* gaseous WF6(thf), name: hexafluoro(tetrahydrofuran)tungsten: binary-encounter-Bethe (BEB) theory on G0W0 levels//ωB97X-D3(BJ) (remark: not checked against measurements) total ionization cross section at an incident electron energy of 12 eV 0.0325 Å², total ionization cross section at an incident electron energy of 15 eV 0.716 Å², total ionization cross section at an incident electron energy of 20 eV 4.56 Å², total ionization cross section at an incident electron energy of 30 eV 11.9 Å², total ionization cross section at an incident electron energy of 50 eV 19.3 Å², total ionization cross section at an incident electron energy of 70 eV 22.0 Å²